Calculated properties

Crystal  Symmetry  Case  Method  Remark  Result
non-crystalline InGaZnO4  -  In atom (with a share of the trapped electrons; neighbours O at 2.09 and 2.35 Å; nearest metal Zn at 2.77 Å; 1.39 Å from the defect) at an O vacancy (charge 0; the missing O was bonded to 2 In and 2 Zn; nearest metals In at 1.4 Å, Zn at 1.8 Å, In at 2.4 Å, Zn at 2.8 Å and In at 3.8 Å)  LAK on r2SCAN geometries  such values missed their lab check, which had only other elements; a learned potential made the glass  ¹¹⁵In NQCC (C_Q) -589 MHz; asymmetry ηQ of the quadrupole coupling tensor 0.47
2H-MoSe2  P63/mmc  interstitial Si, with the pure elements as reservoirs  rev-vdW-DF2 with HSE06 band edges  a lower state may be missing; not checked against measurements  defect formation energy with EF halfway between the VBM and CBM 3.03 eV; preferred defect charge q with the electron chemical potential at mid-gap 2 e
a free-standing (010) film of 6 cation layers cut from monoclinic (P21/c) HfO2  -  with 2 × (O added as a peroxide) on each face per 26 Å² cell  HSE06 on r2SCAN+rVV10 geometries  this method missed its lab check; the k-mesh can miss a band edge  ionisation energy I from bulk Ev (mean of top and bottom faces) 8.96 eV
bare TiN(100) vs. amorphous SiO2 (4.1 OH nm⁻²)  -  initial uptake of bis(cyclopentadienyl)dihydridomolybdenum after the inhibitor bis(dimethylamino)dimethylsilane (100 Pa; a full layer wherever it stays), precursor at 10 Pa  transition-state theory on optB88-vdW//r2SCAN+rVV10 (no better than guessing on published processes)  r2SCAN+rVV10 missed its lab check on sticking probabilities; first steps on ideal surfaces, not a film's selectivity; one patch of a glass that a learned potential made; the slab has a lower form; this approach missed its lab check on selectivity; uptake on SiO2 is rough; uptake on TiN(100) may be too low  log10(rate on TiN(100) / rate on SiO2) at 150 °C 4.3; log10(rate on TiN(100) / rate on SiO2) at 250 °C 3.4; log10(rate on TiN(100) / rate on SiO2) at 350 °C 19.8
α-cristobalite SiO2(101) slab with a surface concentration of 4.9 F atoms per nm²  -  ligand transfer F* + Zn(CH3)2 → CH3* + ZnF(CH3), which hands CH3 to a top Si atom (originally bonded to 3 O and 1 F), 1.63 nm² cell  HSE06-D3(BJ)//r2SCAN+rVV10  r2SCAN+rVV10 missed its lab check on barriers  reaction barrier with respect to the adsorbed reactant 1.27 eV; transition state energy with respect to the separated reactants 0.89 eV; reverse barrier from the adsorbed products 1.17 eV; effective barrier including desorption, defined as the largest rise from any state to a later state 1.27 eV
rocksalt MgO with 2 Mg replaced by Be in a supercell of 16 formula units  -  one quasi-random cell, (111) film at +2% biaxial strain, space group P1, pseudocubic axes a ≤ b ≤ c  PBEsol on r2SCAN+rVV10 geometries  this method missed its lab check  optical dielectric constant ε_opt (E ∥ a) 3.20; ε∞ (E ∥ b) 3.20; optical dielectric constant along the c axis 3.22
ferroelectric Pca2_1 Hf0.5Zr0.5O2(001) film sandwiched between Mo(110) electrodes under short-circuit conditions  -  8 cation planes thick, ordered alloy, bcc Mo strained to fit the film, abrupt single-domain model, polarization counted from cubic fluorite, with 1/2 N added for each outermost cation at its top interface, polarized toward the top interface, planes counted from the interface that the polarization points away from  r2SCAN+rVV10  not checked against measurements  mean QTAIM charge of the cations in cation plane 7 2.66 e; mean QTAIM charge of the cations in cation plane 8 2.46 e
C in place of one Co atom 1.9 Å below the Co/Si-terminated CoSi2(110) surface  -  -  r2SCAN+rVV10 on rescaled rev-vdW-DF2 geometries  the same calculation in rev-vdW-DF2 missed its lab check on pure metals  substitutional defect formation energy E_f (μ_C from gas-phase CH4 minus 2 H2, μ_Co from the ferromagnetic elemental solid) 3.84 eV; E_seg (vs. equivalent site 3.8 Å deep, negative when this site is preferred) -0.43 eV